First-principles data

gaseous SnMe3(OMe), name: methoxotrimethyltin; r2SCAN-D4//ωB97X-D3(BJ) (remark: not checked against measurements; the ion is at best metastable); adiabatic electron affinity (EA_a) -0.15 eV; anion vertical electron detachment energy (VEDE) 1.31 eV
Si₀.₅Ge₀.₅(100)-(2×1):F (one F per dimer atom), etch step (*Ge)2(*GeF)SiF + HF(g) → (*Ge)(*GeF)SiF2 + *GeH (HF breaking the Si-Ge back bond), 1.22 nm² slab cell, reaction at the Si with starting bonds of 1.59 Å to F and 2.38, 2.38 and 2.46 Å to Ge, of which the 2.38 Å one is cleaved; r2SCAN+rVV10 (remark: its k-points omit Γ, so the gap may be too wide; one random arrangement of the alloy); vacuum-aligned HOMO level of the starting slab -7.05 eV; vacuum-aligned LUMO level of the starting slab -5.64 eV
amorphous InGaZnO4 (cooled at 3 K/ps), Ga atom (bonded to 4 O; 3.38 Å from the defect) at interstitial H (charge -1; as a hydroxyl; nearest metals Ga at 2.4 Å, Zn at 2.5 Å, Zn at 2.6 Å, In at 2.7 Å and In at 2.8 Å); LAK on r2SCAN geometries (remark: such values missed their lab check; a learned potential made the glass; metals trap two of the electrons, and in HSE06 such forms are almost never as stable as charge +1; includes a lasting rearrangement of the glass; the sign means little, as η is near 1); gallium-71 quadrupolar coupling C_Q -19.1 MHz
gas-phase EI fragmentation pathway AlCl(NH₂) + e⁻ → [AlCl]⁺ + NH₂ + 2e⁻; CCSD(T)//ωB97X-D3(BJ) (remark: not checked against measurements); thermodynamic threshold (T = 0 K) 11.71 eV
diamond cubic Si, iron interstitial, q = +1, S = 3/2, approximately C_3v symmetry; r2SCAN on HSE06 geometries; integrated spin density summed over all Fe sites 2.56 electrons; integrated spin density summed over all Si sites 0.44 electrons
gas-phase dissociation AlCpH2 → AlH2 + Cp; PBE0-D3(BJ)//ωB97X-D3(BJ) (remark: not checked against measurements); bond dissociation energy D_0 3.34 eV
short-circuited NiSi₂/o-ZrO₂/NiSi₂ heterostructure (polar Pca2_1 phase, Ni-terminated electrodes, all layers (001)-oriented), 8 cation planes thick, fluorite-type NiSi2 strained to fit the film, abrupt single-domain model, polarization counted from cubic fluorite, at the interface that the polarization points away from; r2SCAN+rVV10 (remark: not checked against measurements; the electrode is strained by up to 5.8%); film–electrode spacing, measured from the outermost cations to the first electrode plane 2.85 Å; first-layer buckling of the electrode 0.00 Å; QTAIM charge per unit area on the closer half of the electrode 1.95 e/nm²; avg. Bader charge, outermost film O -1.23 e; maximum vertical offset Δz of the film's O from its outermost cations (positive toward the electrode) 1.22 Å
Br/RuAl(110) with 1.0 Br atoms nm⁻² adsorbed on the originally clean surface, reaction Br(g) → Br(surface), 1.00 nm^2 surface supercell; RPBE//r2SCAN+rVV10 (remark: r2SCAN+rVV10 missed its lab check; r2SCAN+rVV10's magnetism here may be an artefact); mean energy of reaction for building up this coverage from zero -2.84 eV